Calculations on InAl5As4P2 in P3m1 (at 4 GPa) with HSE06 hybrid DFT yield a calculated band gap Eg of 2.25 eV.
With GGA-PBEsol, we obtain for Zr5TaRu8Ga2 in P2/m (under biaxial strain of +1.6% in the (100) plane) a calculated band gap Eg of 0.00 eV.
With OFR2, we obtain for Ti4NiAg in P4/mmm (under biaxial strain of -2% in the (110) plane) a calculated band gap Eg of 0.00 eV.
Calculations on YbBr2 in P-3m1 with rev-vdW-DF2 (remark: 4f levels left out) yield a calculated band gap Eg of 4.38 eV.